Calculated properties

1. YCuSb2 (space group P4/nmm), no spin: DFT (r2SCAN) formation energy -0.70 eV per atom
2. KCdI<sub>3</sub> (space group Pnma): DFT (r2SCAN) formation energy -1.09 eV per atom
3. Li<sub>3</sub>Mg<sub>3</sub>Cu<sub>2</sub> (space group I-4m2): DFT (r2SCAN) formation energy -0.01 eV per atom
4. Cu<sub>4</sub>TiS<sub>4</sub> (space group R3m), ISPIN = 1: r²SCAN+rVV10 formation energy -0.70 eV per atom
5. Ba2NiCoO5 (space group I41md): DFT (r2SCAN) formation energy -1.90 eV per atom
6. Ba<sub>3</sub>Gd<sub>2</sub>Sc<sub>2</sub>O<sub>9</sub> (space group R32): DFT (r2SCAN) formation energy -3.46 eV per atom
7. LiClO4 (space group R-3): r²SCAN+rVV10 formation energy -0.67 eV per atom; vs measured: LiClO4 (Pnma): formation enthalpy -368.6 kJ/mol
8. orthorhombic LaYO3 (space group Pnma): r²SCAN+rVV10 formation energy -3.82 eV per atom